Calculated properties

[HISS] baddeleyite-type hafnia, H at an interstitial site (H_i), total magnetic moment 0 μB for q = +1 and 1 μB for q = 0, metastable configuration at q = 0 (remark: one charge is never the lowest (negative U); this method missed its lab check): transition level above valence band (+1/0) = 6.23 eV, transition level below conduction band (+1/0) = 0.35 eV
[B2GP-PLYP-D3(BJ)//ωB97X-D3(BJ)] gas-phase dissociative electron attachment e⁻ + i-C3F7CN → i-C3F7 + CN⁻, parent molecule: heptafluoroisobutyronitrile (remark: not checked against measurements): thermochemical threshold energy at 0 K = 0.79 eV
[rev-vdW-DF2] decomposition of adsorbed SiH2CH3 to adsorbed SiHCH3 and adsorbed H on the silicon-terminated (10-11) face of hexagonal MoSi2 (remark: not checked against measurements): reaction energy (each species adsorbed separately) = -0.48 eV
[rev-vdW-DF2] TiCpCl3 adsorbed on Si-terminated C54-TiSi2(111): zero-point energy change on adsorption = 0.01 eV, net Bader charge on the adsorbate = -0.20 e, work function change on adsorption (one adsorbate per 1.36 nm²) = -0.37 eV, highest harmonic wavenumber of the adsorbate = 3162 cm-1
[r²SCAN+rVV10//rev-vdW-DF2] CHCC(C)CC* dissociation into CCCC* and CHC* on Ru(10-11) (remark: not checked against measurements): reaction energy (each species adsorbed separately) = -0.46 eV
[ωB97M-V//ωB97X-D3(BJ)] electron-induced dipolar dissociation of gaseous SiF(OH)2 into F⁻ and Si(OH)2⁺ (remark: not checked against measurements): thermochemical threshold energy at 0 K = 10.15 eV
[r²SCAN-D4/SMD//B3LYP-D4] H3PO4-mediated aqueous Si–O bond hydrolysis in the Si(NH2)2(OH)-OSiH3 cluster model of SiO_xN_y, explicit solvation by 3 further H2O, 1 mol dm⁻³ etchant, by an associative mechanism (remark: this method missed its lab check; in ωB97M-V/SMD it lies below a neighboring minimum, so is no barrier from that side): Gibbs energy of the fourth transition state relative to the separated reactants (H transfer, 25 °C) = -64.1 kJ/mol, Gibbs energy of the seventh transition state relative to the separated reactants (H transfer, 25 °C) = -42.0 kJ/mol, Gibbs energy of the eighth transition state relative to the separated reactants (H transfer, 25 °C) = -35.1 kJ/mol
[HSE06 ΔSCF on r²SCAN geometries] a-In–Ga–Zn–O with cation ratio In:Ga:Zn = 4:1:1, O atom (of a hydroxyl; neighbours In at 2.19 Å (which has 6 O), In at 2.20 Å (6 O); H at 0.983 Å; 0.98 Å from the defect) at interstitial H (charge +1; as a hydroxyl; nearest metals In at 2.4 Å, In at 2.8 Å, In at 2.8 Å, In at 2.9 Å and Ga at 3.0 Å) (remark: a learned potential made the glass; without the cell's charged background, about 0.2 eV higher per unit of positive charge): core-level O 1s binding-energy shift (relative to its element's mean in the defect-free film) = 0.95 eV
[HSE06] α-gallium(III) oxide, Fe at the Ga position (Fe_Ga) (remark: less sure for a partly filled d or f shell; the host's gap may be too narrow; this method missed its lab check): transition level above valence band (0/-1) = 3.87 eV, transition level below conduction band (0/-1) = 0.77 eV [expt.: Ga2O3 (β, C2/m): defect level below the conduction band 0.8 eV (single crystal, for Fe, acceptor, Fe on Ga site, E2 electron trap, approximate)]
[r²SCAN] amorphous oxide of In and Ga in the atomic ratio 1:1, In atom (bonded to 5 O and 1 H; to 6 O without the defect; 1.92 Å from the defect) at an O vacancy holding one H (charge +1; as H on metal; the missing O was bonded to 1 In and 3 Ga; nearest metals Ga at 1.8 Å, In at 2.0 Å, Ga at 2.5 Å, Ga at 2.7 Å and Ga at 3.0 Å) (remark: such values missed their lab check, which had only other elements; a learned potential made the glass): quadrupole coupling C_Q of ¹¹⁵In = -255 MHz, field-gradient asymmetry η = 0.41
[HSE06-D3(BJ)//r²SCAN+rVV10] clean Si(001)-2×1, strained by +1.5% in its plane, reaction Al (adatom) + Si (top layer) → Al (top layer) + Si (adatom) (incorporation of an adatom), 2.44 nm² cell (remark: not checked against measurements; includes a change in the dimers' buckling and spins): incorporation energy (negative if favourable) = -0.08 eV
[B2GP-PLYP-D3(BJ)//ωB97X-D3(BJ)] gas-phase dissociative ionization e⁻ + ZnCl(Me-amd) → Zn(Me-amd) + Cl⁺ + 2 e⁻, Me-amd: N,N'-dimethylacetamidinato (remark: not checked against measurements): thermochemical threshold energy at 0 K = 17.51 eV
[r²SCAN+rVV10] otherwise H-covered Si(001)-2×1, strained by −1.5% in its plane, reaction Cl* + H* → HCl(g) (recombinative desorption) with one atom from each of two neighbouring top atoms that aren't dimerised (SiH-Cl and SiH-H), 2.29 nm² cell: zero-point correction to the activation barrier = -0.09 eV, zero-point correction to the reaction energy (to the separated products) = -0.07 eV
[HSE06] wurtzite AlN (P63mc), N on Al's site, charge -1, spin 1/2, about Cs symmetry, nucleus: Al with 4 N at 1.87 to 1.95 Å, 2.33 Å from the atom with the most spin, mean of 2 alike (remark: the isotropic part lacks core polarization): isotropic ²⁷Al hyperfine coupling a = 12.0 MHz, axial ²⁷Al hyperfine coupling b (A∥ = a + 2b) = 1.72 MHz
[transition-state theory on optB88-vdW//r²SCAN+rVV10] bare Co(0001), reaction EtOH → C2H5O* + H* (by C-H scission; EtOH = ethanol), 0.84 nm² cell, gas at 10 Pa (remark: r2SCAN+rVV10 missed its lab check on sticking probabilities): log10 of the rate constant of the reaction from the adsorbed state in s⁻¹ (250 °C) = 4.2
[r²SCAN+rVV10] hydroxylated (-111) surface of monoclinic ZrO2, bearing 4.5 bridging OH groups per square nanometre, reaction O-Zr(NMe2)3* + O3 → O-Zr(NMe2)2(NMeCH2-OOOH)* (oxidant's insertion; following O-H* + Zr(NMe2)4 → O-Zr(NMe2)3* + HNMe2; the grafted Zr is bonded to two O of the surface), 1.33 nm² supercell (remark: not checked against measurements; a higher saddle may lie on the way; a lower path may exist; one determinant describes ozone poorly): transition-state energy (relative to the separated reactants) = -0.48 eV, reverse barrier = 1.77 eV
[r²SCAN+rVV10] polar Pca2₁ phase of ZrO2 with 6.25 cat.% Sc and compensating vacancies on 1.56% of O sites, in-plane lattice fixed to the polar phase's (111) plane at -2% biaxial strain, most stable orientation of this phase, one Zr30Sc2O63 special quasirandom structure (remark: not checked against measurements): shortest edge of the pseudocubic cell = 5.030 Å, middle edge of the pseudocubic cell = 5.062 Å, longest edge of the pseudocubic cell = 5.213 Å
[RPBE on r²SCAN geometries] added Mg atom in a-TaN, initially placed in the largest voids and relaxed, averaged over sites (remark: the same calculation in r2SCAN missed its lab check; a learned potential made the glass; the glass settled further at some sites; some hops end in hardly any well; single hops understate the barrier to diffusion): barrier of the easiest single hop = 1.59 eV, solution energy at the easiest hop's saddle (against bulk Mg) = 2.06 eV
[r²SCAN+rVV10] initially bare CoSi2(111), ending in a Si-Co-Si trilayer, after adsorbing 24.6 H per nm², reaction 1/2 H2(g) → H(surface), 1.10 nm² supercell (remark: not checked against measurements; a rebuilt layer, which a real surface needn't reach): mean reaction energy (from zero up to this coverage) = -0.13 eV, mean reaction energy (from 16.4 per nm² up to this coverage) = 0.30 eV
[ωB97M-V//PBE0-D3(BJ)] gas-phase reaction Ge(OEt)4 → Ge(OEt)3 + OEt (remark: not checked against measurements): bond dissociation enthalpy at 298 K = 379.2 kJ/mol, Gibbs energy of reaction at 298 K and 1 bar = 313 kJ/mol, Gibbs energy of reaction at 500 K and 1 bar = 268 kJ/mol, Gibbs energy of reaction at 700 K and 1 bar = 222 kJ/mol
[rev-vdW-DF2//r²SCAN+rVV10] GeH2 adsorbed on the α-cristobalite SiO2 (101) surface (4.9 single silanols nm⁻²), coverage 0.61 per nm², reacted: GeOH3 (with OH from the surface, on Si) (remark: the same calculation in r2SCAN+rVV10 missed its lab check; other products may be lower): reactive adsorption energy from the gas (negative if exothermic) = -0.81 eV
[ωB97M-V//ωB97X-D3(BJ)] IrO2⁺ formation from gas-phase IrO3 (e⁻ + IrO3 → IrO2⁺ + O + 2e⁻) (remark: not checked against measurements; the double hybrid and the other functionals disagree): thermochemical threshold energy at 0 K = 14.73 eV
[a collision-limit estimate on ωB97M(2)//PBE0-D3(BJ)] gas-phase reaction AlCl3(thf) → AlCl3 + THF, thf: tetrahydrofuran (remark: not checked against measurements): log10 of an upper bound on the high-pressure rate constant in s⁻¹ (200 °C) = 1.3, log10 of an upper bound on the high-pressure rate constant in s⁻¹ (300 °C) = 4.2, log10 of an upper bound on the high-pressure rate constant in s⁻¹ (400 °C) = 6.3
[PBEsol + non-self-consistent spin-orbit coupling on rescaled r²SCAN geometries] niobium (Im-3m, cubic), free-standing 0.94 nm thick (110) film, 4-monolayer film, J ∥ [1-1-1], 300 K (remark: not checked against measurements): ballistic conductance per width = 16.2 G₀/nm, ballistic conductance per cross-sectional area = 1.35 ×10¹⁵ S/m², ratio to the bulk's ballistic conductance per area = 0.704, ratio to the bulk's conductivity (at the same constant relaxation time) = 0.591